DFT results

We ran r2SCAN on a nanosheet of Cu2WS4 (copper tungsten sulfide) (uniaxial strain of +4% in the sheet plane, transverse to the shortest primitive vector) and found that its EA is 4.2 eV.

We ran LDA on a sheet of BiCl3 and found that its EA is 4.6 eV.